At the rev-vdW-DF2//r2SCAN+rVV10 level, the reaction O(g) → O(surface) on initially bare Si0.5Ge0.5(100), with buckled dimers (p(2×2)), after adsorbing 13.1 O per nm² (1.23 nm² cell) (remark: r2SCAN+rVV10 missed its lab check on metals; a rebuilt layer, which a real surface needn't reach; one random arrangement of the alloy) shows a mean reaction energy (from zero up to this coverage) of -7.08 eV. According to HSE06, Sc on Si's site in 4H-SiC [P63mc] (4H polytype, charge 0, spin 1/2, on the quasi-cubic site of Si, about Cs symmetry, nucleus: Si with 4 C at 1.87 to 1.88 Å, 1.87 Å from the atom with the most spin, mean of 3 alike) (remark: the isotropic part lacks core polarization) has an isotropic ²⁹Si hyperfine coupling a of 27.1 MHz and an axial ²⁹Si hyperfine coupling b (A∥ = a + 2b) of -0.67 MHz. At the r2SCAN on HSE06 geometries level, a Mn substitutional on La (Mn_{La}) in hexagonal La2O3 [#164] (charge 0, spin 2, about C1 symmetry, nucleus: La with 7 O at 2.36 to 2.75 Å, 4.03 Å from the atom with the most spin, mean of 2 alike) (remark: hardly checked against measurements for such a metal; the isotropic part lacks core polarization) shows an isotropic ¹³⁹La hyperfine coupling a of 3.23 MHz and an axial ¹³⁹La hyperfine coupling b (A∥ = a + 2b) of 0.49 MHz. At the PBEsol (partly with r2SCAN force constants) + T-matrix and Boltzmann transport level, a Se substitutional on O (Se_{O}) in beta-Ga2O3 (threefold (two octahedral Ga neighbors) O site, charge +2, Se relaxed off the site, no free-carrier scattering, 1e20 defects/cm³, averaged over directions) (remark: the same calculation in r2SCAN missed its lab check on dopants that give free carriers) shows a lattice thermal conductivity at 300 K (with only the defect's mass change) of 15.8 W/(m K). At the PBE0-D3(BJ)//ωB97X-D3(BJ) level, the gas-phase reaction ReCl5 + CH3OH → Re(CH3O)Cl4 + HCl (remark: the same calculation in ωB97M-V missed its lab check on activation energies; strong spin-orbit coupling is left out) shows an activation enthalpy at 298 K (from separated reactants, triplet path) of -4.0 kJ/mol. According to ωB97M-V/SMD//B3LYP-D4, the eighth transition state in the aqueous cleavage of the Si-N bond of SiF2-NH in the ring SiF2NH(SiH2NH)3 (a cluster model of silicon nitride) by water (helped by H3PO4) (3 further explicit waters, etchant at 1 mol/L, associative path; at this point: H transfer) has a Si-N Wiberg bond order (bond to the leaving group) of 0.56, an intrinsic atomic orbital charge on the central Si of 1.91 e and an intrinsic atomic orbital charge on the leaving N of -0.97 e. At the RPBE//rev-vdW-DF2 level, CH3CH2OH on the (0001) surface of ruthenium precovered with 9.8 oxygen atoms per nm² (1.02 nm² cell) (remark: the same calculation in rev-vdW-DF2 missed its lab check on clean surfaces) shows an adsorption energy (negative if bound) of -0.22 eV and a change in adsorption energy from the clean surface (positive if weaker) of -0.19 eV. At the r2SCAN level, an O atom (bonded to 2 Ga and 1 Zn at 1.84 to 1.99 Å) in amorphous phase of In-Ga-Zn-O with 1:3:2 cation stoichiometry (defect-free, quenched sample 8) (remark: such values missed their lab check; a learned potential made the glass) shows a quadrupole coupling C_Q of ¹⁷O of 4.06 MHz and a field-gradient asymmetry η of 0.73. At the DD-PBE0 on HSE06 geometries level, a P–P defect pair (P_{In}–P_{In}) in cubic InP [#216] (charge +1, spin 1/2, about C1 symmetry, nucleus: P with 3 P at 2.18 to 2.26 Å, part of the defect, 2.63 Å from the atom with the most spin) (remark: this charge is never the stable one; the isotropic part lacks core polarization) shows an isotropic ³¹P hyperfine coupling a of 1633 MHz and an axial ³¹P hyperfine coupling b (A∥ = a + 2b) of 59.4 MHz. According to HSE06, Co on Ge's site in rutile GeO2 [P42/mnm] (charge 0, spin 1/2, about D2h symmetry, nucleus: O with 3 Ge at 1.87 to 1.94 Å, 4.3 Å from the atom with the most spin, mean of 2 alike) has a principal ¹⁷O hyperfine value (smallest in size) of -0.11 MHz, a principal ¹⁷O hyperfine value (middle in size) of -0.49 MHz, a principal ¹⁷O hyperfine value (largest in size) of 1.98 MHz and a core-polarization part of the isotropic ¹⁷O hyperfine coupling of -0.70 MHz. At the PBE0-D3(BJ)//ωB97X-D3(BJ) level, the gas-phase reaction of RhCl(PF3)2 with (CH3)3CNH2 to form Rh((CH3)3CNH)(PF3)2 by proton transfer and HCl elimination (remark: the same calculation in ωB97M-V missed its lab check on transition metals' reaction enthalpies) shows a reaction enthalpy at 298 K of 66.0 kJ/mol. At the RPBE level, a regular Hf-O bond near the interface of HfO2/nitrided SiO2 on Si(001) (1.1 Å into the amorphous SiO2 from interface 2, the first interface of SiO2 with HfO2, total charge 0, reaction: Hf-O + HF → Hf-F + H-O) (remark: one path at one site in one model; may include a change elsewhere in the stack; no saddle lies above both ends; not checked against measurements) shows a forward barrier of 1.99 eV. At the LAK on r2SCAN geometries level, an O atom (bonded to 4 In; 2.87 Å from the defect) at an O vacancy (charge +2; the missing O was bonded to 4 In; nearest metals In at 2.2 Å, In at 2.6 Å, In at 2.7 Å, In at 2.8 Å and In at 3.6 Å) in In2O3 (amorphous) (remark: such values missed their lab check; a learned potential made the glass; includes a lasting rearrangement of the glass; the sign means little, as η is near 1) shows a quadrupole coupling C_Q of ¹⁷O of 1.09 MHz. According to ωB97M-V/C-PCM//B3LYP-D4, Si–O bond scission of SiF2–O by HF together with the H3O⁺ cation in water, cyclic SiF2O(SiH2O) (cluster model for strained SiO2) (3 further explicit waters, etchant at 1 mol/L, its parts already together, associative path) (remark: this method missed its lab check; the change with temperature is unreliable; rough, as its top isn't a saddle) has a log10 of the Eyring rate per bond in s⁻¹ (80 °C, 1 mol/L of preassociated etchant) of 5.8. At the LC-ωPBE-D3(BJ)/SMD//B3LYP-D4 with no outer waters level, [Rh(H2O)6]^3+ + CH2N5^- <=> [Rh(CH3N5)(OH)(H2O)4]^2+ + H2O (aqueous) (ligand, in any protonation state: 5-aminotetrazolate) (remark: the same calculation in ωB97M-V/SMD missed its lab check; the method's mean absolute error on like measurements is 10.4 log units) shows a log10 of the binding constant at 25 °C of 24.0. According to rev-vdW-DF2//r2SCAN+rVV10, the etch step *Ta + *OH + HF(g) + NH3(g) → *Ta-F + H2O(g) + NH3(g) (HF turning OH into H2O, with NH3 as the proton's relay) on OH-functionalized amorphous Ta2O5 at 4.7 OH/nm² (at a site with one Ta that starts bonded to O at 1.88, O at 1.89, O at 1.90, O at 1.91 and O at 2.05 Å, 1.27 nm² cell) (remark: not checked against measurements; a better way to the gas may need less; one patch of a glass that a learned potential made; the surface is metastable, as it has a lower form) has a desorption energy of both gaseous products of 1.48 eV. At the optB86b-vdW on r2SCAN geometries level, Ni migration by the vacancy mechanism in Al [Fm-3m] (on Al's site, paired with a vacancy of Al) (remark: not checked against measurements) shows a migration barrier (in all three dimensions) of 0.80 eV, a top of the highest hop in which the guest moves (above the lowest guest-vacancy pair) of 0.80 eV and a solute-vacancy binding energy (positive if they attract) of -0.06 eV. At the r2SCAN level, an O atom (bonded to 3 Ga; 3.29 Å from the defect) at an O vacancy holding two H (charge +2; as one H on metal and a hydroxyl; the missing O was bonded to 3 Ga; nearest metals Ga at 1.9 Å, Ga at 1.9 Å, Ga at 3.1 Å, Ga at 3.8 Å and Ga at 3.9 Å) in a-In-Ga-O (cation ratio In:Ga = 1:5) (remark: not checked against measurements; a learned potential made the glass; without the cell's charged background, about 0.2 eV higher per unit of positive charge; with the core hole its sign may differ) shows an initial-state O 1s binding-energy shift (relative to its element's mean in the defect-free film) of 0.53 eV and an initial-state O 1s binding-energy shift (relative to the same atom without the defect) of 0.38 eV. According to HSE06, a Bi substitutional on Y (Bi_{Y}) in cubic Y2O3 (charge -3, spin 1/2, on the Y site with 6 O at a mean 2.28 Å, about C1 symmetry, nucleus: O with 3 Y at 2.13 to 2.25 Å, 2.85 Å from the atom with the most spin) (remark: this charge is never the stable one) has a principal ¹⁷O hyperfine value (smallest in size) of -38.1 MHz, a principal ¹⁷O hyperfine value (middle in size) of -38.5 MHz, a principal ¹⁷O hyperfine value (largest in size) of -69.0 MHz and a core-polarization part of the isotropic ¹⁷O hyperfine coupling of 8.02 MHz. According to DD-PBE0 + transition-state theory with r2SCAN prefactors, interstitial H in amorphous In-Sn oxide (In:Sn = 5:1) (155-atom sample no. 6) (remark: a learned potential made the glass; the activation energy is too high, to judge by measurements on In-Ga-Zn oxides) has a log10 of the defect's diffusivity in cm²/s (charge +1, at 100 °C) of -17.1, a log10 of the defect's diffusivity in cm²/s (charge +1, at 200 °C) of -13.8, a log10 of the defect's diffusivity in cm²/s (charge +1, at 300 °C) of -11.6 and a log10 of the defect's diffusivity in cm²/s (charge +1, at 400 °C) of -10.0. At the HSE06 on r2SCAN geometries level, the Mo primary knock-on atom (PKA) in MoS2 (2H polytype, bonded to 6 S, 150-atom cell at 0 K, at r2SCAN+rVV10's lattice, kicked about 3° off [10-10], 65° from pointing at a bonded neighbour, on a line that passes 1.4 Å from the Mo atom 2.8 Å ahead, one trajectory after a recoil of 51.4 eV) (remark: not checked against measurements; run without spin, though a magnetic state lies lower) shows an energy stored in the relaxed damage of 9.82 eV. At the DD-PBE0 level, interstitial H in amorphous In-Sb-O with an In/Sb atomic ratio of 5/1 (remark: a learned potential made the glass; not checked against measurements; some of its traps are shallow in r2SCAN, and may ionise in a larger cell) shows a standard deviation over sites of the transition level (+1/-1) of 0.16 eV and a standard deviation over sites of the transition level (+1/-1, after any downhill hop at each charge) of 0.19 eV. At the PBE0-D3(BJ)/SMD//B3LYP-D4 with no outer waters level, the aqueous conversion of [Sn(C3H3O4)(H2O)3]⁺ (distorted seesaw, singlet, ligand bound by 1 carboxyl O, protonated at carboxyl O) to [Sn(C3H3O4)(H2O)2]⁺ (seesaw, singlet, ligand bound by 2 carboxyl O, protonated at carboxyl O) (balanced by liquid water; ligand, in any protonation state: malonate) (remark: not checked against measurements) shows a standard Gibbs energy change at 25 °C of 8.2 kJ/mol. According to r2SCAN ΔSCF on r2SCAN+rVV10 geometries, an I atom (bonded to Ti, and to 2 Ir of the surface; one of 2 alike) of intact adsorbed TiI4 on adsorbate-free Ir(111) (coverage 0.98 per nm²) (remark: not checked against measurements; partly dissociated, with a bond stretched by over 18%; at best metastable, as a reacted form is lower) has a core-level I 3d5/2 binding-energy shift (relative to I bonded to Ti in gaseous titanium tetraiodide, after adding the adsorbate-free surface's work function) of -0.93 eV, an initial-state part of the I 3d5/2 shift (relative to I bonded to Ti in gaseous titanium tetraiodide, after adding the adsorbate-free surface's work function) of 1.65 eV and a final-state (screening) part of the I 3d5/2 shift (relative to I bonded to Ti in gaseous titanium tetraiodide, after adding the adsorbate-free surface's work function) of -2.58 eV.